Calculated properties

| Formula | Space group | System | Functional | Result |
|---|---|---|---|---|
| shandite-type Tl2Ni3S2 | - | -3% biaxial strain in the (10-10) plane | PET-OMAD-S (machine-learned potential) | energy relative to the unstrained cell 10.88 meV/atom; mean in-plane stress, positive in tension -3.684 GPa |
| CoWP | Pnma | -2.4% biaxial strain in the (001) plane | PET-OMat-S (machine-learned potential) | energy relative to the unstrained cell 18.66 meV/atom; mean in-plane stress, positive in tension -10.57 GPa |
| monoclinic Pb2SiSe4 | P21/c | -1.5% biaxial strain in the (001) plane | PET-OMAD-S (machine-learned potential) | energy relative to the unstrained cell 0.852 meV/atom; mean in-plane stress, positive in tension -0.364 GPa |
| monoclinic ordered In0.5Ga0.5N | Cm | +1% uniaxial strain along [001], other dimensions held | DFT-PBEsol | energy relative to the unstrained cell 0.953 meV/atom; uniaxial stress, positive in tension 2.512 GPa |
| cubic potassium tantalate | - | -1% biaxial strain in the (001) plane | rSCAN | energy relative to the unstrained cell 4.554 meV/atom; mean in-plane stress, positive in tension -5.495 GPa |
| hexagonal scandium lutetium aluminum oxide Sc2LuAlO6 | P-6m2 | -1.5% uniaxial strain along [0001] | PET-OMat-S (machine-learned potential) | energy relative to the unstrained cell 1.723 meV/atom; uniaxial stress, positive in tension -3.018 GPa |
| defect chalcopyrite mercury gallium selenide | I-4 | -1% biaxial strain in the (110) plane | PET-MAD-S 1.6 (machine-learned potential) | energy relative to the unstrained cell 1.213 meV/atom; mean in-plane stress, positive in tension -0.772 GPa |
| rhombohedral Sb2Se2Te | R-3m | +3% biaxial strain in the (0001) plane, other dimensions held | PET-OMAD-S+D3(BJ) (machine-learned potential) | energy relative to the unstrained cell 15.32 meV/atom; mean in-plane stress, positive in tension 2.895 GPa |
| hexagonal chromium disilicide (CrSi2) | P6422 | -0.75% biaxial strain in the (0001) plane | SevenNet-0 (machine-learned potential) | energy relative to the unstrained cell 1.161 meV/atom; mean in-plane stress, positive in tension -2.128 GPa |
| CdZnAl4O8 | F-43m | +3% uniaxial strain along [110] | MACE-MPA-0 (machine-learned potential) | energy relative to the unstrained cell 5.687 meV/atom; uniaxial stress, positive in tension 5.913 GPa |
| GeSi5 | I-4m2 | -2.25% biaxial strain in the (001) plane, other dimensions held | DFT (r2SCAN) | energy relative to the unstrained cell 15.22 meV/atom; mean in-plane stress, positive in tension -5.531 GPa |
| monoclinic magnesium cadmium zinc oxide MgCdZn4O6 | Cm | +1.8% shear strain between [001] and [010] | DFT (r2SCAN) | energy relative to the unstrained cell 0.444 meV/atom; shear stress 0.638 GPa |